PBEsol run on Ba2SrO3 (barium strontium oxide) (No. 63), at 6 GPa (remark: without LO-TO splitting) finished: highest phonon wavenumber at q = 0 (without LO–TO splitting) = 476 cm-1
r²SCAN run on AuNiTe2 (gold nickel telluride) (No. 166), on the lattice of AgNiTe2 finished: resistivity–mean free path product in the basal plane = 8.525 10⁻¹⁶ Ω m², bulk resistivity × MFP, c direction = 11.57 10⁻¹⁶ Ω m²